PET-OMat-S (machine-learned potential) run on H4 I1 Na1 O2 (No. 2), Te incorporated on the I sublattice, 1 in every 6 substituted finished: substitution energy = 2.1 eV
PET-OMAD-S (machine-learned potential) run on PdTe2 (P-3m1), Re substituting for Pd, 1 in 9 finished: substitution energy = 2.2 eV
optPBE-vdW run on ordered TaNiGe₀.₅Si₀.₅ (No. 26), As incorporated on the Si sublattice, 1 in every 4 substituted (remark: doubtful: it includes the strain energy of another functional's geometry) finished: substitution energy = 0.7 eV
HSE06 run on LaNi4Cu (F-43m), Co substituting for Cu, 1 in 4 (remark: doubtful) finished: substitution energy = -1.9 eV
PBEsol run on Al2 Ga8 Zn1 (No. 65), Hg incorporated on the Al sublattice, 1 in every 6 substituted (remark: doubtful: it relaxed to a cell whose proportions differ from the given one's by over 8%) finished: substitution energy = 0.2 eV
r2SCAN+rVV10+SOC run on Ga1 N8 Sc6 Y1 (No. 25), As incorporated on the N sublattice (site 4 of 8), 1 in every 16 substituted (remark: doubtful: it includes the strain energy of another functional's geometry) finished: substitution energy = 4.8 eV
r2SCAN run on Ni2 Sb1 Sn1 (No. 59), As incorporated on the Sb sublattice, 1 in every 8 substituted finished: substitution energy = 0.0 eV
r2SCAN run on BaAu3Si (C2/m), La substituting for Ba, 1 in 6 finished: substitution energy = -0.2 eV
PET-OMat-S (machine-learned potential) run on Al2 Cu9 Ga1 (No. 123), Si incorporated on the Al sublattice, 1 in every 8 substituted finished: substitution energy = 0.6 eV
r2SCAN run on orthorhombic dibarium silicate (No. 62), vanadium incorporated on the Si sublattice, 1 in every 4 substituted finished: substitution energy = 2.0 eV
HSE06 run on Al4 Ga3 N7 (No. 8), Si incorporated on the Ga sublattice (site 3 of 3), 1 in every 6 substituted finished: substitution energy = 0.7 eV
r2SCAN+rVV10 run on B2 Ba4 N4 O1 (No. 64), Ga incorporated on the B sublattice, 1 in every 8 substituted (remark: doubtful: it includes the strain energy of another functional's geometry) finished: substitution energy = 3.9 eV